Computed values

gaseous RuCl(NH2), name: amidochlororuthenium by ωB97M-V without VV10//ωB97X-D3(BJ) (remark: not checked against measurements) -> mean static electronic polarizability 9.72 Å³
gaseous GaMe(SH), name: methyl(sulfanyl)gallium by ωB97M-V without VV10//ωB97X-D3(BJ) (remark: not checked against measurements) -> mean static electronic polarizability 10.9 Å³
gaseous ZrCl3I, name: trichloroiodozirconium by ωB97M-V without VV10//ωB97X-D3(BJ) (remark: not checked against measurements) -> mean static electronic polarizability 17.5 Å³
gaseous YCl3(SMe2), name: trichloro(dimethyl sulfide)yttrium by ωB97M-V without VV10//ωB97X-D3(BJ) (remark: not checked against measurements) -> mean static electronic polarizability 18.6 Å³
gaseous CH2NMe2, name: dimethylaminomethyl radical by ωB97M-V without VV10//ωB97X-D3(BJ) (remark: not checked against measurements) -> mean static electronic polarizability 8.12 Å³
gaseous MoCp2Br2, name: dibromobis(cyclopentadienyl)molybdenum by ωB97M-V without VV10//ωB97X-D3(BJ) (remark: not checked against measurements) -> mean static electronic polarizability 26.9 Å³
gaseous HfCl2(NH2)2, name: diamidodichlorohafnium by ωB97M-V without VV10//ωB97X-D3(BJ) (remark: not checked against measurements) -> mean static electronic polarizability 12.8 Å³
gaseous SH(OMe), name: hydrido(methoxo)sulfur by ωB97M-V without VV10//ωB97X-D3(BJ) (remark: not checked against measurements) -> mean static electronic polarizability 6.15 Å³
gaseous BeI2, name: beryllium diiodide by ωB97M-V without VV10//ωB97X-D3(BJ) (remark: not checked against measurements) -> mean static electronic polarizability 12.6 Å³
gaseous HfF3(NH3), name: amminetrifluorohafnium by ωB97M-V without VV10//ωB97X-D3(BJ) (remark: not checked against measurements) -> mean static electronic polarizability 9.30 Å³
gaseous Ti(OH)3, name: trihydroxotitanium by ωB97M-V without VV10//ωB97X-D3(BJ) (remark: not checked against measurements) -> mean static electronic polarizability 7.26 Å³
gaseous ZnClBr, name: bromochlorozinc by ωB97M-V without VV10//ωB97X-D3(BJ) (remark: not checked against measurements) -> mean static electronic polarizability 8.83 Å³
gaseous SnH3(tBu), name: (tert-butyl)trihydridotin by ωB97M-V without VV10//ωB97X-D3(BJ) (remark: not checked against measurements) -> mean static electronic polarizability 14.0 Å³
gaseous SiFCl2I, name: dichlorofluoroiodosilane by ωB97M-V without VV10//ωB97X-D3(BJ) (remark: not checked against measurements) -> mean static electronic polarizability 12.5 Å³
gaseous GaBr, name: gallium monobromide by ωB97M-V without VV10//ωB97X-D3(BJ) (remark: not checked against measurements) -> mean static electronic polarizability 8.48 Å³
gaseous GeH2(NH2), name: amidodihydridogermanium by ωB97M-V without VV10//ωB97X-D3(BJ) (remark: not checked against measurements) -> mean static electronic polarizability 7.04 Å³
gaseous Sn(tBu)(NMe2), name: (tert-butyl)(dimethylamido)tin by ωB97M-V without VV10//ωB97X-D3(BJ) (remark: not checked against measurements) -> mean static electronic polarizability 20.2 Å³
gaseous PH2Et, name: ethylphosphine by ωB97M-V without VV10//ωB97X-D3(BJ) (remark: not checked against measurements) -> mean static electronic polarizability 8.15 Å³
gaseous IrHCl3, name: trichlorohydridoiridium by ωB97M-V without VV10//ωB97X-D3(BJ) (remark: not checked against measurements) -> mean static electronic polarizability 13.0 Å³
gaseous Mo(allyl)2, name: bis(allyl)molybdenum by ωB97M-V without VV10//ωB97X-D3(BJ) (remark: not checked against measurements; a ground state's spin is unsure) -> mean static electronic polarizability 18.0 Å³
gaseous InOF, name: fluorooxoindium by ωB97M-V without VV10//ωB97X-D3(BJ) (remark: not checked against measurements) -> mean static electronic polarizability 5.63 Å³
gaseous SiCl(NMe2), name: chloro(dimethylamido)silicon by ωB97M-V without VV10//ωB97X-D3(BJ) (remark: not checked against measurements) -> mean static electronic polarizability 11.8 Å³
gaseous ZnCpMe, name: (cyclopentadienyl)(methyl)zinc by ωB97M-V without VV10//ωB97X-D3(BJ) (remark: not checked against measurements) -> mean static electronic polarizability 13.6 Å³
gaseous InH(NMe2), name: (dimethylamido)hydridoindium by ωB97M-V without VV10//ωB97X-D3(BJ) (remark: not checked against measurements) -> mean static electronic polarizability 12.3 Å³